BEEF-vdW predicts that selenium-site iodine (site 4 of 4) in a sheet of Ge6SnSe8 (1 out of 16) (remark: doubtful) has a work function Φ of 4.90 eV.

HISS gives a Zr3Ir2PdAl3(10-10) slab (#189) (6.2 Å slab) a near-Fermi-level density of states (DOS, window half-width ≈ 0.2 eV) of 0.684 states/eV per atom.

r²SCAN gives Zn substituting for Ag in Mg2NiAg (P4/mmm) (1 in 8) a lattice volume change on a per-atom basis of -0.419 %.

HSE06 predicts that an ordered Mg0.5Cd0.5S0.5Te0.5(11-20) slab (#160) (6.5 Å slab) has a VBM depth below vacuum of 6.01 eV.

HSE06 predicts that a neutral silver self-interstitial in Ba2Ag4BiAs3 (#115) (30-atom host supercell) has a near-Fermi-level density of states (DOS, window half-width ≈ 0.4 eV) of 0.180 states/eV per atom.

mBEEF gives a ZrMnPt2(100) slab (#139) (6.0 Å slab) (remark: doubtful: it includes the strain energy of another functional's geometry) an E_surf of 1.75 J/m².

r²SCAN predicts that rhodium-site ruthenium in La2RhAs2 (#194) (1 out of 6) has a lattice parameter a of 4.258 Å, a unit-cell parameter c of 15.93 Å, an average distance from the dopant site to its 3 nearest neighbors of 2.494 Å and a lattice volume change on a per-atom basis of -0.122 %.

r²SCAN predicts that In4As3PS8Se8 (#5) has a ρ of 3.974 g/cm3, a mean nearest-neighbour distance of 2.258 Å, a lattice parameter a of 18.51 Å, a unit cell dimension b of 9.485 Å, a unit-cell parameter c of 8.439 Å and a ∠(a, c) of the conventional cell of 115.3 degrees.

optPBE-vdW gives a neutral sulfur-on-phosphorus antisite defect in Y6SnP2S3 (#2) (36-atom host supercell) a near-Fermi-level density of states (DOS, window half-width ≈ 0.4 eV) of 0.335 states/eV per atom.

r²SCAN predicts that a neutral Al-on-Cu antisite (next to 3 Ag and 9 Cu) in Ag3Cu2Al3 (P3m1) (32-atom cell) has a near-Fermi-level density of states (DOS, window half-width ≈ 0.4 eV) of 0.290 states/eV per atom.

HSE06 gives beryllium-site bismuth in zinc-blende BeS (Bi doping level: 12.5%) (remark: doubtful) a total spin magnetic moment of the cell of 0.333 μB and a maximum local spin moment of 0.049 μB.

r²SCAN predicts that magnesium-site calcium in SrMg2Rh (#63) (1 out of 16) has a substitutional energy of 0.34 eV.

r²SCAN predicts that the (100) surface of Hf3Zr2Mn (Cmmm) (4.9 Å film) has a mean nearest-neighbour distance of 2.647 Å, an extent of the slab's atomic coordinates along the surface normal of 2.657 Å and a closest atom–atom distance of 2.457 Å.

PBEsol predicts that a neutral lithium self-interstitial in Li4NpO5 (#87) (30-atom host supercell) has a largest displacement of a host atom of 1.694 Å.

HSE06+D3 gives Si3GeS4 (C2) an average bond length from Si to its 4 closest atoms of 2.263 Å and an average bond length from Ge to its 4 closest atoms of 2.323 Å.

SevenNet-l3i5 (machine-learned potential) gives NbCoGe (Pnma) a formation energy per atom of -0.50 eV per atom.